| Crystal | Case | Theory | Remark | Share of sites whose stable charge is +1 [%] |
|---|---|---|---|---|
| interstitial H in amorphous InGaZnO4 (cooled at 3 K/ps) | 32 sampled sites that can trap electrons, Fermi level at the conduction band minimum | HISS | a learned potential made the glass | 100 |